Simulation summary

r2SCAN+rVV10 gives H2 adsorbed on β-Si3N4(0001) with 6.0 OH and 6.0 NH per nm², carrying the product of O-H* + RuCp2 → O-Ru(C5H5)* + CpH (1.50 nm² cell) (remark: the slab has a lower form) a d(H_ads–Ru_surf), shortest of 1.73 Å, a greatest lengthening of any hydrogen–hydrogen bond in the molecule upon adsorption of 15 % and a net charge of the adsorbed molecule by Bader charge analysis of -0.02 e.

transition-state theory on r2SCAN+rVV10 gives the reaction Ru(tmm)(CO)3 → Ru(tmm)(CO)2* + CO (Ru(tmm)(CO)3 = tricarbonyl(trimethylenemethane)ruthenium) at a full inhibitor layer of 3-hexyne (bound by hexyne + H* → C6H11*; 3.1 per nm²), less one molecule per cell, on O-covered TiN(111) (1 ML O in the sites the next N layer would occupy), 1/3 of the O carrying H (1.62 nm² cell, gas at 10 Pa) (remark: not checked against measurements; a spectator ligand has slipped on or left its metal; from a constrained structure, not a true saddle; the true top may be higher; with estimated vibrations) a log10(r_net / s⁻¹) per site at 150 °C, competing reactions neglected of -30.9, a log10(r_net / s⁻¹) per site at 250 °C, competing reactions neglected of -24.9 and a log10(r_net / s⁻¹) per site at 350 °C, competing reactions neglected of -20.9.